Simulation summary

Q: What does HSE06 on r2SCAN geometries give for a Ga atom (neighbours O at 1.88, 1.89 and 1.91 Å; nearest metal Zn at 2.82 Å; 1.59 Å from the defect) with the most spin in its sphere at an O vacancy (charge +1; the missing O was bonded to 1 In and 2 Ga; nearest metals Ga at 1.6 Å, Ga at 2.8 Å, In at 2.8 Å, In at 2.9 Å and Zn at 3.2 Å) in In-Ga-Zn oxide (amorphous, 1:2:1 metal atomic ratio) (remark: not checked against measurements; a learned potential made the glass; this method's Ga and In couplings were 30 to 70% too small in two measured radicals; the isotropic part lacks core polarization; this form is never the stable one in HSE06)?
A: The isotropic hyperfine parameter for ⁶⁹Ga is 3281 MHz, the gallium-69 principal hyperfine value of least magnitude is 3199 MHz, the ⁶⁹Ga hyperfine principal value (intermediate in magnitude) is 3202 MHz and the principal ⁶⁹Ga hyperfine coupling constant of largest magnitude is 3441 MHz.

Task: estimate the HSE06 on r2SCAN geometries result for a Ga atom (neighbours O at 1.80, 1.90 and 1.91 Å; H at 1.92 Å; nearest metal Ga at 2.77 Å; 1.62 Å from the defect) with the most spin in its sphere at an O vacancy holding one H (charge 0; as H on metal; the missing O was bonded to 4 Ga; nearest metals Ga at 1.6 Å, Ga at 2.0 Å, Ga at 2.2 Å, Ga at 2.2 Å and Ga at 3.3 Å) in amorphous Ga<sub>2</sub>O<sub>3</sub> (a-Ga<sub>2</sub>O<sub>3</sub>) (remark: not checked against measurements; a learned potential made the glass; it may ionize in a larger cell; this method's Ga and In couplings were 30 to 70% too small in two measured radicals; the isotropic part lacks core polarization; this form is never the stable one in HSE06).
Answer: isotropic hyperfine parameter for ⁶⁹Ga 2010 MHz, gallium-69 principal hyperfine value of least magnitude 1951 MHz, ⁶⁹Ga hyperfine principal value (intermediate in magnitude) 1952 MHz and principal ⁶⁹Ga hyperfine coupling constant of largest magnitude 2128 MHz

Q: What does HSE06 on r2SCAN geometries give for a Ga atom (neighbours O at 1.86, 1.88 and 1.90 Å; nearest metal Ga at 3.11 Å; 1.95 Å from the defect) with the most spin in its sphere at an O vacancy (charge +1; the missing O was bonded to 3 Ga; nearest metals Ga at 1.8 Å, Ga at 2.0 Å, Ga at 2.5 Å, In at 3.4 Å and Ga at 3.9 Å) in amorphous In-Ga oxide (In:Ga = 1:1) (remark: not checked against measurements; a learned potential made the glass; it may ionize in a larger cell; this method's Ga and In couplings were 30 to 70% too small in two measured radicals; the isotropic part lacks core polarization; this form is never the stable one in HSE06)?
A: The isotropic hyperfine parameter for ⁶⁹Ga is 3159 MHz, the gallium-69 principal hyperfine value of least magnitude is 3091 MHz, the ⁶⁹Ga hyperfine principal value (intermediate in magnitude) is 3091 MHz and the principal ⁶⁹Ga hyperfine coupling constant of largest magnitude is 3294 MHz.

Task: estimate the HSE06 on r2SCAN geometries result for a Ga atom (neighbours O at 1.90, 1.92, 1.97 and 2.01 Å; nearest metal Ga at 2.90 Å; 1.92 Å from the defect) with the most spin in its sphere at an O vacancy (charge +1; the missing O was bonded to 3 Ga; nearest metals Ga at 1.7 Å, Ga at 1.9 Å, Ga at 2.2 Å, Ga at 3.4 Å and Ga at 3.5 Å) in a-InGaO (In:Ga = 1:5) (remark: not checked against measurements; a learned potential made the glass; this method's Ga and In couplings were 30 to 70% too small in two measured radicals; the isotropic part lacks core polarization; this form is never the stable one in HSE06).
Answer: isotropic hyperfine parameter for ⁶⁹Ga 1287 MHz, gallium-69 principal hyperfine value of least magnitude 1232 MHz, ⁶⁹Ga hyperfine principal value (intermediate in magnitude) 1233 MHz and principal ⁶⁹Ga hyperfine coupling constant of largest magnitude 1397 MHz